Computed values

| Formula | Case | Theory | Remark | Lowest removal energy found among the sites, with any ligands supplied by the surface [eV] |
|---|---|---|---|---|
| α-quartz SiO2(0001) with 9.7 geminal silanols per nm², after adsorbing 5.6 HCl per nm² | removal of one surface atom as H2O(g), 1.44 nm² cell | HSE06//r2SCAN+rVV10 | not checked against measurements; an upper bound | 0.76 |
| 2D monolayer MoS₂ with substituted S sites at an areal density of 2.9 nm⁻² (2 O per site) | removal of one surface atom as SO(g), periodic surface cell, 1.40 nm² in area | HSE06//r2SCAN+rVV10 | not checked against measurements; a rebuilt layer, which a real surface needn't reach; an upper bound; this coverage is unstable against its neighbours, or a lower structure was missed | 1.39 |
| initially unpassivated copper (110) surface with hydrogen adsorbed to an areal density of 22.3 atoms/nm² | removal of one surface atom as CuH(g), periodic surface cell, 0.72 nm² in area | r2SCAN+rVV10 | not checked against measurements; an upper bound | 3.67 |
| initially clean anatase TiO₂(101) after substitution of 2.6 O atoms per nm², each by 2 Br | removal of one surface atom as TiBr4(g), periodic surface cell, 1.16 nm² in area | RPBE//r2SCAN+rVV10 | not checked against measurements; an upper bound | 2.36 |
| HBr/a-HfO₂ (coverage 7.5 nm⁻², clean starting surface) | removal of one surface atom as HfBr4(g), periodic surface cell, 1.20 nm² in area | r2SCAN+rVV10 | not checked against measurements; a rebuilt layer, which a real surface needn't reach; an upper bound; one patch of a glass that a learned potential made | 2.19 |
| Si(111) terminated with 1 ML H (one per top Si atom) and loaded with 2.6 HF/nm² | removal of one surface atom as SiF3(g), periodic surface cell, 1.15 nm² in area | rev-vdW-DF2//r2SCAN+rVV10 | not checked against measurements; a rebuilt layer, which a real surface needn't reach; an upper bound | 3.05 |
| TiN(100), starting from the clean surface, with 1.4 N per nm² each exchanged for 2 O | removal of one surface atom as TiO2(g), periodic surface cell, 0.71 nm² in area | rev-vdW-DF2//r2SCAN+rVV10 | not checked against measurements; a rebuilt layer, which a real surface needn't reach; an upper bound | 8.28 |
| initially bare CoSi2(111), ending in a Si-Co-Si trilayer, after adsorbing 0.9 H per nm² | removal of one surface atom as Co(g), 1.10 nm² cell | RPBE//r2SCAN+rVV10 | not checked against measurements; an upper bound | 5.92 |
| hydrogen-terminated (100) surface of Si₀.₅Ge₀.₅ in the 2×1 reconstruction, each dimer atom singly capped, following adsorption of 1.6 oxygen atoms per square nanometer | removal of one surface atom as SiH(g), periodic surface cell, 1.23 nm² in area | HSE06//r2SCAN+rVV10 | not checked against measurements; a rebuilt layer, which a real surface needn't reach; an upper bound; one random arrangement of the alloy | 5.43 |
| 4H-SiC(0001), with one OH on each top Si atom, after replacing 12.2 OH per nm² by F | removal of one surface atom as CF4(g), 0.98 nm² cell | HSE06//r2SCAN+rVV10 | not checked against measurements; a rebuilt layer, which a real surface needn't reach; an upper bound; on the hexagonally stacked one of this polytype's two terraces; the starting surface has a lower form | 14.41 |
| NiAl(110) slab, initially bare, with I surface coverage of 13.0 atoms per square nanometre | removal of one surface atom as Ni(g), periodic surface cell, 0.92 nm² in area | rev-vdW-DF2//r2SCAN+rVV10 | not checked against measurements; a rebuilt layer, which a real surface needn't reach; an upper bound | 3.71 |
| AlN(101̄0), starting from the clean surface, with 6.5 N per nm² each exchanged for 3 F | removal of one surface atom as AlF3(g), periodic surface cell, 0.93 nm² in area | RPBE//r2SCAN+rVV10 | not checked against measurements; a rebuilt layer, which a real surface needn't reach; an upper bound | 1.62 |
| originally adsorbate-free Ge(100) with buckled dimer rows in p(2×2) order, with 6.3 HCl nm⁻² added by adsorption | removal of one surface atom as GeCl2(g), periodic surface cell, 1.28 nm² in area | r2SCAN+rVV10 | not checked against measurements; a rebuilt layer, which a real surface needn't reach; an upper bound | 1.05 |
| initially bare bixbyite In2O3(111), after replacing 5.1 O per nm² by 2 Cl each | removal of one surface atom as InCl3(g), 1.78 nm² cell | RPBE//r2SCAN+rVV10 | not checked against measurements; a rebuilt layer, which a real surface needn't reach; an upper bound | -0.17 |
| rearranged OH-terminated amorphous InGaZnO₄ after adsorption of 6.9 HF/nm² | removal of one surface atom as H2O(g), periodic surface cell, 1.16 nm² in area | r2SCAN+rVV10 | not checked against measurements; a rebuilt layer, which a real surface needn't reach; an upper bound; one patch of a glass that a learned potential made | 1.01 |
| wurtzite-type ZnO(0001) after fluorination to 5.6 bridge-bonded F nm⁻² and subsequent adsorption of 5.5 HF nm⁻² | removal of one surface atom as H2O(g), periodic surface cell, 1.08 nm² in area | r2SCAN+rVV10 | not checked against measurements; a rebuilt layer, which a real surface needn't reach; an upper bound; the polar slab has an unscreened field | 2.50 |